First-principles data

N substituting for O near the a-Al2O3/a-InGa3Zn2O8 interface (0.2 Å into the amorphous InGa3Zn2O8 from interface 1) was studied in DFT (r2SCAN) (remark: one site in one model; a metastable level in HSE06; the glass itself may hold the carrier; includes a wider rearrangement of the stack; the same calculation in HSE06 missed its lab check), where its defect level (+2/+1) above EV of a-InGa3Zn2O8 equals 1.45 eV.
an O vacancy with added S near the interface of amorphous HfO2 on amorphous InGa3Zn2O8 (0.2 Å into the amorphous HfO2 from interface 1) was studied in DFT (r2SCAN) (remark: one site in one model; a metastable level in HSE06; the glass itself may hold the carrier; the passivant doesn't stay bonded at the defect; the defect moves or rebonds away from this site; includes a wider rearrangement of the stack; the same calculation in HSE06 missed its lab check), where its defect level (+5/+4) above EV of a-InGa3Zn2O8 equals 1.03 eV.